{"compound": "K3PaTe4", "space_group": "Cmmm", "method": "r2SCAN+SOC", "valence spin splitting [meV]": 0.00, "valence spin splitting coefficient α [eV Å]": 0.00, "conduction spin splitting [meV]": 0.00, "conduction spin splitting coefficient α [eV Å]": 0.00}
{"compound": "C14H9Cu2N5S2", "space_group": "P-1", "method": "r2SCAN+SOC", "valence spin splitting [meV]": 0.00, "valence spin splitting coefficient α [eV Å]": 0.00, "conduction spin splitting [meV]": 0.00, "conduction spin splitting coefficient α [eV Å]": 0.00}
{"compound": "C17H22N2O2", "space_group": "P1", "method": "r2SCAN+SOC", "valence spin splitting [meV]": 0.00, "conduction spin splitting [meV]": 0.00}
{"compound": "RbInSnBr6", "space_group": "P312", "method": "r2SCAN+SOC", "valence spin splitting [meV]": 49, "conduction spin splitting [meV]": 0.00}
{"compound": "RbAgCdCl4", "space_group": "P21/m", "method": "r2SCAN+SOC", "valence spin splitting [meV]": 0.00, "valence spin splitting coefficient α [eV Å]": 0.00, "conduction spin splitting [meV]": 0.00, "conduction spin splitting coefficient α [eV Å]": 0.00}
{"compound": "CaGaO(BO3)", "space_group": "Ccc2", "method": "r2SCAN+SOC", "valence spin splitting [meV]": 0.00, "conduction spin splitting [meV]": 0.00}
{"compound": "C3H11N6O3PS2", "space_group": "P-1", "method": "r2SCAN+SOC", "valence spin splitting [meV]": 0.00, "valence spin splitting coefficient α [eV Å]": 0.00, "conduction spin splitting [meV]": 0.00, "conduction spin splitting coefficient α [eV Å]": 0.00}
{"compound": "Cd(NO3)2·4H2O", "space_group": "Fdd2", "method": "r2SCAN+SOC", "valence spin splitting [meV]": 1, "conduction spin splitting [meV]": 1}